Computed values

According to DFT (r2SCAN), ordered Sn0.25Ge0.75Se0.75Te0.125S0.125 (Imm2) (remark: doubtful: the cell and its end members may not have kept one structure) has an energy of mixing ΔE_mix (reference states: SnGe3Se3Te and SnGe3Se3S, both in space group Amm2) of 4.303 meV per atom.